Computed values

formula, symmetry, case, functional, remark, isotropic ⁹¹Zr hyperfine coupling a [MHz]
monoclinic ZrO2, P21/c, "Al on Zr's site next to C on O's site, charge +2, spin 1/2, on the O site with 3 Zr at a mean 2.09 Å, about C1 symmetry, nucleus: Zr with 6 O at 2.02 to 2.29 Å and 1 C at 2.63 Å, 2.63 Å from the atom with the most spin", PBEsol on HSE06 geometries, the isotropic part is numerically unsure by about 3 MHz; the isotropic part lacks core polarization, 4.93